optB88-vdW//rev-vdW-DF2 run on reaction IrF* → Ir* + F* on Al/Ir-terminated IrAl(110) precovered with 15.6 Al per nm², A = 1.02 nm² (remark: the same calculation in rev-vdW-DF2 missed its lab check on clean surfaces' barriers; the surface itself rearranges; no saddle, as the path falls straight to the products) finished: energy at the proposed path's maximum minus that of the non-interacting adsorbed products = 1.05 eV
optB88-vdW//rev-vdW-DF2 run on surface reaction SiH3Cl_ad → SiH3_ad + Cl_ad on Si-terminated WSi2(112) (tetragonal phase) in the presence of 18.5 coadsorbed W per nm², A = 1.24 nm² (remark: the same calculation in rev-vdW-DF2 missed its lab check on clean surfaces' barriers; an adsorbed state may be short-lived; the layer is metastable; no saddle, as the path falls straight to the products; a reactant or product has no intact minimum) finished: energy at the proposed path's maximum minus that of the non-interacting adsorbed products = 1.59 eV
optB88-vdW//rev-vdW-DF2 run on elementary step HI* → H* + I* on the (110) surface of RhAl terminated by both Al and Rh, pre-covered with 7.9 P per nm², A = 1.01 nm² (remark: the same calculation in rev-vdW-DF2 missed its lab check on clean surfaces' barriers; the surface itself rearranges; the layer rearranges into a lower form than its reference; the layer has a lower arrangement that the search missed; the search may have missed a lower arrangement of the layer; the products may have a lower form, or attract; no saddle, as the path falls straight to the products; a reactant or product has no intact minimum) finished: energy at the proposed path's maximum minus that of the non-interacting adsorbed products = 0.49 eV
rev-vdW-DF2 run on dissociation of adsorbed Si3H8 into adsorbed SiH3SiH2SiH2 and H on the I-covered, Si-terminated Mo3Si(110) surface (5.9 I nm⁻²), A = 1.35 nm² (remark: this method missed its lab check on clean surfaces' barriers; the barrier may be far too high, as the top wasn't joined to the reactant; getting through the layer probably has a higher barrier; no saddle, as the path falls straight to the products) finished: energy at the proposed path's maximum minus that of the non-interacting adsorbed products = 0.49 eV, apparent activation energy along the proposed path, relative to the reactant in the gas phase = 0.50 eV
rev-vdW-DF2 run on reaction AlH(CH3)2* → AlH(CH3)* + CH3* on Al-terminated RuAl(100) precovered with 3.1 (Cp) per nm², A = 1.61 nm² (remark: this method missed its lab check on clean surfaces' barriers; no saddle, and the path may rise further) finished: energy at the proposed path's maximum minus that of the non-interacting adsorbed products = 0.65 eV
r2SCAN+rVV10//rev-vdW-DF2 run on O3* → O2* + O* on Ru(10-15) precovered with 8.9 O/nm², A = 1.35 nm² (remark: the same calculation in rev-vdW-DF2 missed its lab check on clean surfaces' barriers; the layer rearranges into a higher form than its reference, and a lower one may exist; the search may have missed a lower arrangement of the layer; the barrier may be far too high, as the top wasn't joined to the reactant; no saddle, as the path falls straight to the products) finished: energy at the proposed path's maximum minus that of the non-interacting adsorbed products = 3.08 eV
rev-vdW-DF2 run on dissociation of adsorbed Si3H8 into adsorbed SiH3SiH2SiH2 and H on the I-covered, Si-terminated NbSi2(10-12) surface (5.2 I nm⁻²), A = 1.53 nm² (remark: this method missed its lab check on clean surfaces' barriers; the layer rearranges into a higher form than its reference, and a lower one may exist; the surface itself rearranges; no saddle, as the path falls straight to the products) finished: energy at the proposed path's maximum minus that of the non-interacting adsorbed products = 0.70 eV